First-principles data

We ran PBEsol on HSE06 geometries on the sodium-vacancy pair (NaZn–VO) in wurtzite zinc oxide in P63mc (charge 0, spin 1/2, about Cs symmetry, nucleus: O with 4 Zn at 1.93 to 1.99 Å, 1.93 Å from the atom with the most spin, mean of 2 alike) (remark: this charge is never the stable one) and found that its ¹⁷O A_iso is -21.0 MHz, its axial component of the ¹⁷O hyperfine tensor, (A∥ − A_iso)/2 is -4.76 MHz, its nuclear quadrupole coupling constant of ¹⁷O is -0.73 MHz and its local spin population from Voronoi analysis is 0.034 electrons. When the nitrogen-titanium pair (NO–TiHf) in hafnium oxide in Pca21 (charge 0, spin 1/2, on the O site with 3 Hf at a mean 2.10 Å, about C1 symmetry, nucleus: O with 3 Hf at 2.04 to 2.15 Å, 2.86 Å from the atom with the most spin) is calculated with HSE06 (remark: this charge is never the stable one; the electron may be partly the host's own), the ¹⁷O A_iso is -6.89 MHz, the axial component of the ¹⁷O hyperfine tensor, (A∥ − A_iso)/2 is -3.09 MHz, the nuclear quadrupole coupling constant of ¹⁷O is 2.03 MHz, the EFG asymmetry parameter η is 0.74, the local spin population from Voronoi analysis is 0.017 electrons and the site-projected net spin of s character (PAW sphere) is 0.001 electrons. When the chlorine-yttrium pair (ClO–YAl) in alpha-alumina (charge +2, spin 1/2, about C1 symmetry, nucleus: O with 3 Al at 1.87 to 2.00 Å, with the most spin) is calculated with HSE06, the ¹⁷O A_iso is -46.0 MHz, the axial component of the ¹⁷O hyperfine tensor, (A∥ − A_iso)/2 is -108 MHz, the nuclear quadrupole coupling constant of ¹⁷O is -11.4 MHz, the EFG asymmetry parameter η is 0.26, the local spin population from Voronoi analysis is 0.672 electrons and the site-projected net spin of s character (PAW sphere) is 0.011 electrons. We ran r²SCAN on HSE06 geometries on substitutional chromium on the zirconium site (CrZr) in monoclinic zirconia (charge -2, spin 2, about C1 symmetry, nucleus: O with 1 Cr at 2.12 Å and 3 Zr at 2.14 to 2.25 Å, 2.12 Å from the atom with the most spin) (remark: in a test radical the isotropic part was over 25% off the all-electron value) and found that its ¹⁷O A_iso is -0.04 MHz and its axial component of the ¹⁷O hyperfine tensor, (A∥ − A_iso)/2 is -0.73 MHz.